Simulation summary

Task: estimate the r²SCAN result for Ni2MnTe3 (space group P63/mmc).
Answer: density 7.43 g/cm3, energy above the convex hull of competing phases 82 meV/atom, E_coh 3.48 eV atom⁻¹ and total DOS at the Fermi energy 0.40 per eV per atom

In the lab, BaS3 (P-421m) shows a density of 3.94 g/cm³ (single crystal, X-ray density, X-ray diffraction).
Task: estimate the r²SCAN result for BaS3 (space group P-421m).
Answer: density 3.85 g/cm3, energy above the convex hull of competing phases -28 meV/atom and E_coh 4.01 eV atom⁻¹

Q: What does r²SCAN give for HfY4N5 (space group I4, no. 79)?
A: The density is 7.22 g/cm3, the energy above the convex hull of competing phases is 12 meV/atom, the E_coh is 6.65 eV atom⁻¹ and the total DOS at the Fermi energy is 0.14 per eV per atom.

Q: What does r²SCAN give for chalcopyrite MgSiAs2 (space group I-42d)?
A: The density is 3.59 g/cm3, the energy above the convex hull of competing phases is -21 meV/atom and the E_coh is 3.45 eV atom⁻¹.

Experiment gives Ti5Si4 (tetragonal, P41212) a density of 4.25 g/cm³.
Q: What does r²SCAN give for Ti5Si4 (space group Pnma, no. 62)?
A: The density is 4.30 g/cm3, the energy above the convex hull of competing phases is -17 meV/atom, the E_coh is 5.49 eV atom⁻¹ and the total DOS at the Fermi energy is 0.52 per eV per atom.

Task: estimate the r2SCAN+rVV10 result for NbRhSb (space group F-43m).
Answer: density 8.97 g/cm3, energy above the convex hull of competing phases 156 meV/atom, E_coh 5.56 eV atom⁻¹ and total DOS at the Fermi energy 0.64 per eV per atom

Task: estimate the r²SCAN result for Cd4OS3 (space group I-42m, no. 121).
Answer: density 5.13 g/cm3, energy above the convex hull of competing phases 51 meV/atom and E_coh 2.87 eV atom⁻¹

Task: estimate the GGA-PBEsol result for ZrHfN2 (space group P4/mmm, no. 123).
Answer: density 10.66 g/cm3, energy above the convex hull of competing phases 37 meV/atom and total DOS at the Fermi energy 0.32 per eV per atom